First-principles data

Compound  Case  Method  Remark  Gain of s electrons in the atom's sphere (relative to the same atom without the defect)
amorphous InGaZnO_x (In/Ga/Zn molar ratio 1/3/6)  Zn atom (with a share of the trapped electrons; neighbours O at 1.96, 2.07 and 2.26 Å; nearest metal Zn at 2.45 Å; 1.64 Å from the defect) at an O vacancy (charge 0; the missing O was bonded to 4 Zn; nearest metals Zn at 1.6 Å, Zn at 1.8 Å, Zn at 1.8 Å, Zn at 2.9 Å and Zn at 3.1 Å)  r2SCAN  a learned potential made the glass  0.06
amorphous In-Zn oxide (In:Zn = 1:1)  In atom (with a share of the trapped electrons; neighbours O at 2.18, 2.23, 2.25 and 2.60 Å; nearest metal In at 3.07 Å; 1.58 Å from the defect) at an O vacancy with one H 2.2 Å away (charge -1; as H on metal; the missing O was bonded to 2 In and 1 Zn; the metals nearest to the vacant site are In at 1.6 Å, In at 1.8 Å, Zn at 2.3 Å, In at 3.2 Å and In at 3.3 Å)  r2SCAN  a learned potential made the glass; the structure isn't a minimum in HSE06; it may ionize in a larger cell; metals trap two of the electrons, and in HSE06 such forms are almost never as stable as charge +1  0.17
amorphous Ga-Zn-O with Ga:Zn = 1:5  Zn atom (with a share of the trapped electrons; neighbours O at 1.94, 2.02 and 2.06 Å; nearest metal Zn at 2.38 Å; 2.4 Å from the defect) at interstitial H (charge -1; as a hydroxyl; nearest metals Zn at 2.3 Å, Zn at 2.3 Å, Zn at 2.4 Å, Zn at 2.4 Å and Zn at 2.5 Å)  r2SCAN  a learned potential made the glass; it may ionize in a larger cell; metals trap two of the electrons, and in HSE06 such forms are almost never as stable as charge +1; includes a lasting rearrangement of the glass  0.07